Calculated properties

We ran r2SCAN+rVV10 on a Cl atom (bonded to Ti, and to Al of the surface; Cl-Ti 2.47 Å, Cl-surface Al 2.27 Å) of intact adsorbed TiCl4 on bare α-Al2O3(0001) (coverage 0.73 per nm²) (remark: partly dissociated, with a bond stretched by over 18%) and found that its perpendicular height above the outermost heavy atom of the adsorbate-free substrate is 2.5 angstrom.
When Mn on Mo's site in Mo2N [I41/amd] is calculated with PBEsol on r2SCAN geometries (remark: not checked against measurements; the host's order may not be its lowest; the perfect host can distort, which makes this less sure; may not be converged with the cell's size), the solution energy of Mn relative to bulk Mn and bulk Mo is 0.08 eV.
When AlN (wurtzite), In content 33.3% of cation sites ((0001) film at +3% biaxial strain, one quasi-random Al32In16N48 cell) is calculated with r2SCAN (remark: not checked against measurements), the lattice constant a is 3.345 angstrom and the cell length c is 5.133 angstrom.
When an interstitial H atom (H_i) in Si2N2O (disilicon dinitride oxide) [Cmc2_1] (net spin 1 μB at charge 0 and 0 μB at charge -1) is calculated with DD-r2SCAN + one-dimensional multiphonon theory with HSE06 coupling (remark: one charge is never the lowest (negative U); one vibration describes it poorly; depends on where the coupling is taken; such values missed their lab check badly, and real capture can be far faster), the direct MPE electron capture cross section at 300 K (initial charge 0) is 4.7e-19 cm².
We ran PBEsol on HSE06 geometries on a Fe-on-Ga substitution (Fe_Ga) in alpha-gallium nitride (charge -1, spin 2, about Cs symmetry, nucleus: Fe with 4 N at 2.03 to 2.06 Å, part of the defect and with the most spin) (remark: not a gapped ground state in this method) and found that its atomic spin population (Voronoi partitioning) is 3.420 electrons.
When a two-atom system of uncharged As and Ru in free space (lowest electronic state found, spin-unrestricted) is calculated with scalar-relativistic CCSD(T) (remark: unlike r2SCAN's), the N↑ − N↓ at 0.8 Å separation is 1, the N↑ − N↓ at 1 Å separation is 1 and the N↑ − N↓ at 2 Å separation is 1.
When an O atom (bonded to 4 Ga; 3.31 Å from the defect) at an O vacancy holding one H (charge +1; as H on metal; the missing O was bonded to 3 Ga; nearest metals Ga at 1.8 Å, Ga at 1.9 Å, Ga at 2.4 Å, Ga at 3.3 Å and Ga at 3.6 Å) in amorphous Ga2O3 is calculated with r2SCAN (remark: not checked against measurements; a learned potential made the glass; without the cell's charged background, about 0.2 eV higher per unit of positive charge; with the core hole its sign may differ), the O 1s XPS binding energy shift (initial-state approximation) referenced to the mean of all O sites in the defect-free film is -0.25 eV and the O 1s BE shift (initial state only, same atom, defective minus pristine) is 0.18 eV.
We ran RPBE//rev-vdW-DF2 on N2 on NH-precovered Ir(111) (7.8 NH/nm²) (1.03 nm² cell) (remark: the same calculation in rev-vdW-DF2 missed its lab check on clean surfaces; the layer rearranges into a higher form than its reference, and a lower one may exist) and found that its adsorption energy E_ads (negative = bound) is 0.16 eV and its E_ads − E_ads(clean surface), positive if weaker is 0.34 eV.
We ran HSE06 on an adjacent V_W–H_ad pair in a free-standing 2H-WSe2 monolayer (remark: such values missed their lab check) and found that its charge-state transition level (+1/0) referenced to the VBM is 0.21 eV, its charge-state transition level (+1/0) under the CBM is 1.86 eV, its ε(+1/0) vs. vacuum is -5.26 eV, its charge-state transition level (0/-1) referenced to the VBM is 1.13 eV, its charge-state transition level (0/-1) under the CBM is 0.95 eV and its ε(0/-1) vs. vacuum is -4.34 eV.
We ran LAK on r2SCAN geometries on an O atom (bonded to 4 In; to 3 In without the defect; 3.41 Å from the defect) at interstitial H (charge +1; as a hydroxyl; nearest metals In at 2.6 Å, In at 2.8 Å, In at 2.9 Å, In at 3.2 Å and In at 3.3 Å) in amorphous In2O3 (remark: such values missed their lab check; a learned potential made the glass; the sign means little, as η is near 1) and found that its oxygen-17 quadrupolar coupling C_Q is 2.69 MHz.
When a surface Ni atom (bonded to 4 Si, and to C of the adsorbate; 0.3 Å above the adsorbate-free surface's top heavy atom) beside reacted Cr(CO)6 (split into C5CrO5 (on Ni and Si) and CO (on Ni)) on bare (010) surface of NiSi (space group Pnma, b < a and b < c) (coverage 0.89 per nm²) is calculated with RPBE ΔSCF on r2SCAN+rVV10 geometries (remark: its lab check passed, but had no case like this; the thin slab distorts; the surface is metastable, as it has a lower form; other products may be lower), the Ni 2p3/2 CLS relative to the substrate component is -0.39 eV.
We ran r2SCAN+rVV10 on antipolar orthorhombic (Pbca) ZrO2 with Gd on 6.25% of the cation sites and compensating vacancies on 1.56% of the O sites (clamped to the polar phase's (001) plane at -1% biaxial strain, in its own lowest orientation, one quasi-random Zr30Gd2O63 cell) and found that its average effective coordination number of Gd is 6.4, its mean Gd bond length is 2.289 angstrom, its average effective coordination number of Zr is 6.7, its mean Zr bond length is 2.142 angstrom, its average effective coordination number of O is 3.4 and its mean O bond length is 2.145 angstrom.
When the reaction Co(CO)3(NO)(g) + 2 SiH4(g) → CoSi2(s) + 3 CO(g) + 4 H2(g) + NO(g) is calculated with RPBE//rev-vdW-DF2 (remark: this method missed its lab check, putting depositions too far uphill), the electronic energy change of the reaction, ΔE is 2.27 eV, the Gibbs reaction energy at 200 °C, all gases at 1 bar each is -0.95 eV, the Gibbs reaction energy at 300 °C, all gases at 1 bar each is -1.55 eV and the Gibbs reaction energy at 400 °C, all gases at 1 bar each is -2.15 eV.
We ran PBE0-D3(BJ)/SMD//B3LYP-D4 on the H3O⁺-assisted cleavage of the Si–N bond of Si(NHSiH3)(OH)2-NHSiH3 (a Si3N4 model cluster) by HF in water (3 further explicit waters, etchant at 1 mol/L, its parts already together, associative path) (remark: this method missed its lab check; rough, as its top isn't a saddle; ωB97M-V's Si-N barriers are far below those from measured etch rates) and found that its Gibbs free energy barrier at 25 °C (largest rise from the reactants or any preceding minimum) is 34.0 kJ/mol and its log10 of the Eyring rate constant per bond (s⁻¹) at 25 °C and 1 M preassociated etchant is 6.8.
We ran transition-state theory on HSE06-D3(BJ)//r2SCAN+rVV10 on the reaction O-H* + butanal → O-(butanal·H)* on β-Si3N4(0001) with 6.0 × 10¹⁴ cm⁻² OH and 6.0 × 10¹⁴ cm⁻² NH (1.50 nm² cell, gas at 10 Pa) (remark: r2SCAN+rVV10 missed its lab check on sticking probabilities; an unconfirmed saddle; the slab has a lower form; with estimated vibrations) and found that its Arrhenius activation energy referenced to the adsorbed state at 250 °C is 0.87 eV, its log10 of the surface reaction rate constant relative to the adsorbed state, k in s⁻¹, T = 250 °C is 2.7, its base-10 logarithm of the reverse rate coefficient in s⁻¹ at 250 °C is 3.6 and its log10 of the site-normalised forward rate (s⁻¹) at 250 °C, reverse step neglected is -3.5.
We ran scalar-relativistic LDA on a two-atom system of uncharged Sr and W in free space (lowest electronic state found, head-on collision, by centre-of-mass energy) (remark: not checked against measurements) and found that its distance of closest approach at 300 eV is 0.937 angstrom, its distance of closest approach at 1000 eV is 0.694 angstrom and its distance of closest approach at 3000 eV is 0.512 angstrom.
When Co(CO)(NO)(PH3)⁺ → CO⁺ + Co(NO)(PH3) (gas phase) is calculated with ωB97M-V//ωB97X-D3(BJ) (remark: not checked against measurements; spin-contaminated), the 0 K dissociation energy is 8.84 eV.
When an O atom (bonded to 4 In; to 3 In without the defect; 2.99 Å from the defect) at interstitial H (charge -1; as a hydroxyl; nearest metals In at 2.4 Å, In at 2.6 Å, In at 2.6 Å, In at 2.9 Å and In at 3.0 Å) in In-Zn-O in the amorphous phase (In:Zn at. ratio 5:1) is calculated with HSE06 on r2SCAN geometries (remark: such values missed their lab check; a learned potential made the glass; it may ionize in a larger cell; metals trap two of the electrons, and in HSE06 such forms are almost never as stable as charge +1; includes a lasting rearrangement of the glass), the oxygen-17 quadrupolar coupling C_Q is 3.05 MHz.
We ran ωB97M-V//ωB97X-D3(BJ) on the gas-phase abstraction Ir(EtCp)(chd) + H → Ir(cyclo[CH2CHCHCHCHCH])(EtCp) + H2 (chd: 1,3-cyclohexadiene) (remark: this method missed its lab check on activation energies) and found that its enthalpy barrier at 298 K with respect to the free reactants on the doublet potential energy surface is 16.3 kJ/mol.
We ran ωB97M-V//ωB97X-D3(BJ) on gaseous P(vinyl)3 (name: trivinylphosphine) and found that its phosphorus 3p content of the orbital vacated by vertical electron removal is 49 %, its carbon 2p content of the orbital vacated by vertical electron removal is 36 %, its phosphorus 3s content of the orbital vacated by vertical electron removal is 10 % and its √⟨r²⟩ of the orbital emptied upon vertical ionization is 2.0 angstrom.
When the gas-phase dissociation ReO(OMe) → ReO + OCH3 is calculated with r2SCAN-D4//ωB97X-D3(BJ) (remark: not checked against measurements; a ground state's spin is unsure; lacks the spin-orbit correction), the dissociation energy at 0 K is 4.70 eV.
When the reaction CN* → C* + N* on Al-terminated θ-CuAl2(001) is calculated with RPBE//rev-vdW-DF2 (remark: not checked against measurements; the surface itself rearranges), the surface reaction energy ΔE, each adsorbate in its own cell is -0.79 eV.
We ran r2SCAN+rVV10 on the band of the antisymmetric Hf-N stretch of N bonded to two C and Hf (mixed with the rock of CH3 bonded to N; 2 modes per cell) at the reacting site after the step Ge-H* + Hf(NMe2)4 → Ge-Hf(NMe2)3* + HNMe2 on H-terminated Ge(100)-(2×1) (one H per dimer atom) (1.3 nm² cell) (remark: the product may have lower forms) and found that its harmonic freq. (intensity-weighted avg.) is 547 1/cm and its harmonic vibrational frequency upon H-to-D isotopic substitution is 486 1/cm.
When one excess Ni atom in methyl-terminated silicate glass (SiCOH) having 2 methyl groups per 3 Si atoms (mean over cells' lowest sites) is calculated with DD-PBE0 on r2SCAN geometries (remark: not checked against measurements; the glass is a bond-switching model), the charge-state transition level (+2/+1) referenced to the VBM is 3.88 eV and the charge-state transition level (+1/-1) referenced to the VBM is 7.00 eV.
We ran r2SCAN on interstitial H near the a-HfO2/a-InGa3Zn2O8 interface (4.9 Å into the amorphous InGa3Zn2O8 from interface 1, bonded to 1 O at charge +1, bonded to 1 Ga + 1 Zn at charge -1, Fermi level at the VBM of amorphous InGa3Zn2O8, against H2 molecules) (remark: one site in one model; a charge may be bound only by the small cell; not checked against measurements) and found that its formation energy for a defect charge of 0 is 2.25 eV.
We ran rev-vdW-DF2 on atomic H adsorbed on Mo(110) precovered with 6.8 N per nm² (1.75 nm² cell) and found that its minimum bond length from adsorbed-species hydrogen to surface molybdenum is 1.91 angstrom.
We ran r2SCAN ΔSCF on Zr on Si's site in α-quartz SiO2 [P3221] (charge 0, atom: O with 2 Si at 1.62 to 1.63 Å, 3.4 Å from the defect) (remark: such values missed their lab check) and found that its O 1s core-level shift relative to the perfect crystal is 0.10 eV, its initial-state component of the oxygen 1s XPS chemical shift, referenced to the defect-free host is 0.18 eV and its final-state relaxation contribution to the O 1s BE shift from the perfect-lattice value is -0.08 eV.
When the gas-phase dissociative electron attachment e⁻ + IrMeF2 → IrMeF + F⁻ is calculated with r2SCAN-D4//ωB97X-D3(BJ) (remark: not checked against measurements; a ground state's spin is unsure), the reaction threshold energy from thermochemistry at 0 K is 1.50 eV.
We ran rev-vdW-DF2 on CH3C(CH)OH adsorbed on Ru/Si-terminated CsCl-type RuSi(110) and found that its minimum bond length from adsorbed-species carbon to surface silicon is 1.86 angstrom, its minimum bond length from adsorbed-species carbon to surface ruthenium is 2.24 angstrom, its minimum bond length from adsorbed-species hydrogen to surface ruthenium is 1.90 angstrom, its longest intra-adsorbate C-H bond length is 1.17 angstrom, its longest C-C bond length in the adsorbate is 1.50 angstrom and its d(C–O) in the adsorbate is 1.35 angstrom.
We ran RPBE//rev-vdW-DF2 on loss of one Cl atom from adsorbed SiH2Cl to the surface, forming SiH2* and Cl*, on Si-terminated MoSi2(112) in the tetragonal phase (remark: the saddle is mainly another motion than the bond's breaking) and found that its transition-state energy relative to the adsorbed reactant is 0.85 eV.
When the reaction [C2H3O2]* + MoCl5 → Cl* + [C2H3O2]MoCl4* at a full inhibitor layer of acetic acid (bound by AcOH → C2H3O2* + ½ H2; 6.8 per nm²) on bare Co(0001) slab (1.47 nm² cell, gas at 10 Pa) is calculated with transition-state theory on rev-vdW-DF2//r2SCAN+rVV10 (remark: not checked against measurements; a chelated product may be lower; a product has no bond to the surface, and might desorb; an unconfirmed saddle; each molecule is taken to wait as the bound ion; the adsorbed precursor is ionized, so this holds only at about one per cell; the product can fall back, so it assumes a further step that takes 1 s; with estimated vibrations), the log10 of the site-normalised net rate (s⁻¹) at 250 °C, parallel reactions not considered is -7.9, the log10 of the site-normalised net rate (s⁻¹) at 400 °C, parallel reactions not considered is -6.3 and the log10 of the site-normalised net rate (s⁻¹) at 550 °C, parallel reactions not considered is -5.3.
We ran r2SCAN+rVV10 on a free-standing (001) slab of monoclinic (P21/c) HfO2 with 6 cation layers (with 2 NH3 taken up on each face per 26 Å² cell) (remark: not checked against measurements) and found that its mean cation–O bond length for 3-coordinate O at the surface is 2.10 angstrom, its average net atomic charge (Bader) of surface oxygen with 3 cation neighbors is -1.31 e, its average bond length d_avg between surface OH and its 2 coordinating cations is 2.14 angstrom and its Bader group charge averaged over surface OH species with 2-fold cation coordination is -0.71 e.